Simulation summary

With r2SCAN meta-GGA, we obtain for Ir₂Rh₂FeY₂B₄ in Fmmm an average net Bader charge per Y atom of 1.79 e, an average net Bader charge per Fe atom of -0.04 e, an average net Bader charge per Rh atom of -0.62 e, an average net Bader charge per Ir atom of -0.75 e and an average net Bader charge per B atom of -0.20 e. Calculations on Al₃Fe₇H₂ in Cmmm with r2SCAN meta-GGA yield an average net Bader charge per Fe atom of -0.38 e, an average net Bader charge per Al atom of 1.16 e and an average net Bader charge per H atom of -0.42 e. With r2SCAN meta-GGA, we obtain for Ni₂TiZr₂ in Immm an average net Bader charge per Zr atom of 1.25 e, an average net Bader charge per Ti atom of 0.78 e and an average net Bader charge per Ni atom of -1.64 e. With r2SCAN meta-GGA, we obtain for ThAs₈O₁₈ in C2/c an average net Bader charge per Th atom of 2.97 e, an average net Bader charge per As atom of 2.38 e and an average net Bader charge per O atom of -1.22 e. Calculations on Li2GeBr4 in Fdd2 with r²SCAN+rVV10 yield an average net Bader charge per Li atom of 0.91 e, an average net Bader charge per Ge atom of 1.00 e and an average net Bader charge per Br atom of -0.71 e. Calculations on SnPtLaSi in P2₁/m with r2SCAN meta-GGA yield an average net Bader charge per La atom of 1.55 e, an average net Bader charge per Pt atom of -1.78 e, an average net Bader charge per Sn atom of -0.52 e and an average net Bader charge per Si atom of 0.76 e. Calculations on Mg2Sn2Bi in P21/m with r²SCAN+rVV10 yield an average net Bader charge per Mg atom of 1.49 e, an average net Bader charge per Sn atom of -1.05 e and an average net Bader charge per Bi atom of -0.87 e. Calculations on Cu₃RhBa₂Sb₄ in P4̄m2 with r2SCAN meta-GGA yield an average net Bader charge per Ba atom of 1.27 e, an average net Bader charge per Rh atom of -0.64 e, an average net Bader charge per Cu atom of -0.11 e and an average net Bader charge per Sb atom of -0.39 e. With r²SCAN+U, we obtain for MnAlO3 in P-1 an average net Bader charge per Mn atom of 1.83 e, an average net Bader charge per Al atom of 2.59 e and an average net Bader charge per O atom of -1.47 e. With r2SCAN meta-GGA, we obtain for Ni₁₅Ti₄Sb in P4/mmm an average net Bader charge per Ti atom of 1.46 e, an average net Bader charge per Ni atom of -0.41 e and an average net Bader charge per Sb atom of 0.28 e. Calculations on Zn₁₇TiZr in R3m with r2SCAN meta-GGA yield an average net Bader charge per Zr atom of 1.45 e, an average net Bader charge per Ti atom of 1.26 e and an average net Bader charge per Zn atom of -0.16 e. With r2SCAN meta-GGA, we obtain for RhRu₄Sc₅ in P4/mmm an average net Bader charge per Sc atom of 1.50 e, an average net Bader charge per Ru atom of -1.50 e and an average net Bader charge per Rh atom of -1.46 e. Calculations on Sc2GeTe in R3m with r2SCAN meta-GGA yield an average net Bader charge per Sc atom of 1.59 e, an average net Bader charge per Ge atom of -1.89 e and an average net Bader charge per Te atom of -1.28 e. With r2SCAN meta-GGA, we obtain for NiCoMnSb in F4̄3m an average net Bader charge per Mn atom of 0.67 e, an average net Bader charge per Co atom of -0.19 e, an average net Bader charge per Ni atom of -0.34 e and an average net Bader charge per Sb atom of -0.13 e. With r²SCAN+rVV10, we obtain for SnTlPS₄ in Pna2₁ an average net Bader charge per Tl atom of 0.68 e, an average net Bader charge per Sn atom of 1.14 e, an average net Bader charge per P atom of 1.57 e and an average net Bader charge per S atom of -0.85 e. Calculations on Ga₄Au₃Sr₂Si in P4̄m2 with r2SCAN meta-GGA yield an average net Bader charge per Sr atom of 1.42 e, an average net Bader charge per Au atom of -1.17 e, an average net Bader charge per Ga atom of 0.26 e and an average net Bader charge per Si atom of -0.39 e. With r2SCAN meta-GGA, we obtain for Ca3Pd8Zn in R3m an average net Bader charge per Ca atom of 1.39 e, an average net Bader charge per Pd atom of -0.55 e and an average net Bader charge per Zn atom of 0.23 e. With r2SCAN meta-GGA, we obtain for ScMg6Zr in P4/mmm an average net Bader charge per Sc atom of 0.86 e, an average net Bader charge per Mg atom of 0.40 e and an average net Bader charge per Zr atom of -3.25 e. Calculations on AlZnAu₆Sr₂ in C2/m with r2SCAN meta-GGA yield an average net Bader charge per Sr atom of 1.50 e, an average net Bader charge per Au atom of -0.88 e, an average net Bader charge per Zn atom of 0.42 e and an average net Bader charge per Al atom of 1.89 e. Calculations on SnMg₂S₄ in P4₁22 with r2SCAN meta-GGA yield an average net Bader charge per Mg atom of 1.69 e, an average net Bader charge per Sn atom of 1.75 e and an average net Bader charge per S atom of -1.28 e. With r2SCAN meta-GGA, we obtain for Y₂SeS in R3m an average net Bader charge per Y atom of 1.66 e, an average net Bader charge per Se atom of -1.48 e and an average net Bader charge per S atom of -1.84 e. Calculations on BiRh₈Y₃ in R3m with r2SCAN meta-GGA yield an average net Bader charge per Y atom of 1.69 e, an average net Bader charge per Rh atom of -0.67 e and an average net Bader charge per Bi atom of 0.30 e. With r2SCAN meta-GGA, we obtain for Zn₁₂AgPd₃ in P4/mmm an average net Bader charge per Pd atom of -0.65 e, an average net Bader charge per Ag atom of -0.37 e and an average net Bader charge per Zn atom of 0.19 e. With r2SCAN meta-GGA, we obtain for Bi₇O₆F₉ in Aem2 an average net Bader charge per Bi atom of 2.09 e, an average net Bader charge per O atom of -1.25 e and an average net Bader charge per F atom of -0.79 e. Calculations on IrYLa₂ in Pnma with r2SCAN meta-GGA yield an average net Bader charge per La atom of 0.75 e, an average net Bader charge per Y atom of 1.02 e and an average net Bader charge per Ir atom of -2.51 e. Calculations on C₃₂H₃₀N₆O₆V₂ in P1̄ with r²SCAN+rVV10 yield an average net Bader charge per N atom of -1.26 e, an average net Bader charge per H atom of 0.08 e, an average net Bader charge per V atom of 2.21 e, an average net Bader charge per C atom of 0.22 e and an average net Bader charge per O atom of -1.01 e. Calculations on Janus SnSeS in P3m1 with r²SCAN+rVV10 yield an average net Bader charge per Sn atom of 1.53 e, an average net Bader charge per Se atom of -0.68 e and an average net Bader charge per S atom of -0.84 e. Calculations on Bi5S7 in C2/m with r²SCAN+rVV10 yield an average net Bader charge per Bi atom of 1.30 e and an average net Bader charge per S atom of -0.93 e. With r²SCAN+rVV10, we obtain for AgHoTe₂ in P4̄2₁m an average net Bader charge per Ag atom of 0.12 e, an average net Bader charge per Ho atom of 1.78 e and an average net Bader charge per Te atom of -0.95 e. Calculations on Zr₃Hf₃GeSb₂ in P6̄2m with r2SCAN meta-GGA yield an average net Bader charge per Hf atom of 0.91 e, an average net Bader charge per Zr atom of 1.01 e, an average net Bader charge per Ge atom of -2.00 e and an average net Bader charge per Sb atom of -1.88 e. Calculations on YFrSe₂ in R3̄m with r²SCAN+rVV10 yield an average net Bader charge per Fr atom of 0.78 e, an average net Bader charge per Y atom of 1.98 e and an average net Bader charge per Se atom of -1.38 e. Calculations on PbSHBr in C2/m with r²SCAN+rVV10 yield an average net Bader charge per Pb atom of 1.14 e, an average net Bader charge per H atom of 0.02 e, an average net Bader charge per S atom of -0.51 e and an average net Bader charge per Br atom of -0.65 e.